Computed values

[revPBE+D3(BJ)] Ca12BiP2Sb3O3 in Fmm2: directionally averaged hole effective mass (harmonic mean) = 0.287 m0, E_mix (ref. Ca4BiSbO and Ca4PSbO, both I4mm) = 4.900 meV per atom
[GLLB-SC] TlBiSeTe in R3m: directionally averaged hole effective mass (harmonic mean) = 0.117 m0